First-principles data

When Sr2Ca2SiGe in Imma (+1.5% biaxial strain in the (001) plane) is calculated with GGA-PBEsol, the computed energy band gap is 0.39 eV.
We ran LAK on Ba2PbUO6 in Fm-3m and found that its hole conductivity effective mass (directional harmonic mean) is 1.660 mₑ.
When TaNbAsO7F in Amm2 is calculated with r²SCAN, the ρ is 6.451 g cm⁻³, the average nearest-neighbor distance is 1.885 angstrom, the unit cell dimension a is 3.742 angstrom, the cell length b is 6.441 angstrom, the lattice constant c is 10.25 angstrom and the average distance from the As site to its 6 nearest neighbors is 1.866 angstrom.
When NiCuSn in Imma (external pressure of 4.5 GPa) is calculated with r²SCAN, the cell volume per atom is 13.9 Å^3/atom.
We ran EV93 on UIrSi in Pnma (ε_biax = +0.5% in the (001) plane) and found that its net spin moment is 0.45 μB/atom.
When Cs4RbCuSb2 in R-3m (-1% uniaxial deformation along [1-100]) is calculated with HSE, the unit cell dimension a is 6.445 angstrom, the lattice constant c is 29.70 angstrom, the ρ is 4.271 g cm⁻³, the average nearest-neighbor distance is 3.356 angstrom, the shortest Sb–neighbor distance in the first coordination shell is 2.520 angstrom and the longest Sb–neighbour distance in the first coordination sphere is 2.520 angstrom.
We ran r²SCAN on quadruple perovskite YV4Cu3O12 and found that its bulk elastic modulus is 240 GPa.
We ran r²SCAN on LaAg2Al2 in I4/mmm and found that its ρ is 6.320 g cm⁻³, its average nearest-neighbor distance is 2.767 angstrom, its unit cell dimension a is 4.530 angstrom, its lattice constant c is 10.46 angstrom and its average distance from the Al site to its 5 nearest neighbors is 2.616 angstrom.
When CaFeRhP2 in F222 (ordered, space group F222) is calculated with GGA-PBEsol (remark: doubtful: it relaxed to a cell whose proportions differ from the given one's by over 8%), the computed energy band gap is 0.00 eV.
When Na2AgTlF6 in R3 (at 7.5 GPa) is calculated with HSE, the computed energy band gap is 2.77 eV.
We ran r²SCAN on Cd7Se5Te2 in R3m and found that its unit cell dimension a is 4.426 angstrom, its lattice constant c is 75.86 angstrom, its ρ is 5.561 g cm⁻³ and its average nearest-neighbor distance is 2.680 angstrom.
When Ta8Ge in I4/mmm (on the lattice of Ta8In) is calculated with HSE, the density of states N(E) averaged over approximately EF ± 0.2 eV is 0.734 states/eV per atom.